DFT results

Q: What does ωB97M-V//ωB97X-D3(BJ) give for the oxidative addition reaction CuCl + GeH₄ → CuH(GeH₃)Cl in the gas phase (remark: this method missed its lab check on transition metals' reaction enthalpies; a species has a lower, rearranged form; a species is a high-lying triplet, not what would really form)?
A: The 298 K reaction enthalpy is 185.6 kJ/mol, the reaction Gibbs free energy (T = 100 °C, p = 1 bar) is 217.7 kJ/mol, the reaction Gibbs free energy (T = 200 °C, p = 1 bar) is 226.6 kJ/mol, the reaction Gibbs free energy (T = 300 °C, p = 1 bar) is 235.3 kJ/mol and the reaction Gibbs free energy (T = 400 °C, p = 1 bar) is 243.8 kJ/mol.